DFT results

| crystal | system | theory | remark | site spin magnetisation (Voronoi-cell integration) [electrons] |
|---|---|---|---|---|
| baddeleyite-type HfO2 | La_Hf-S_O pair, charge 0, spin 1/2, on the O site with 3 Hf at a mean 2.08 Å, about C1 symmetry, nucleus: Hf with 7 O at 2.05 to 2.26 Å and 1 S at 2.74 Å, 2.74 Å from the atom with the most spin | DD-PBE0 on HSE06 geometries | this charge is never the stable one | -0.006 |